Calculations on the Oᵢ–Al_Zn complex in monoclinic InGaZnO₄ (P2/m, No. 10) (Ga/Zn row ordering, q = -1, point group C1) with PBEsol at r2SCAN's lattice (remark: further local modes may be missing) yield an average Al–O bond length (2 bonds of the defect Al, 84-site supercell, single k-point) of 1.777 Å.